First-principles data

crystal; symmetry; theory; remark; energy of mixing ΔE_mix (reference states: In2Sc3N5 and In2Sc3P5, both in space group C2/m) [meV per atom]
In2Sc3P3N2; C2/m; HSE06; doubtful: it includes the strain energy of another functional's geometry; 190.6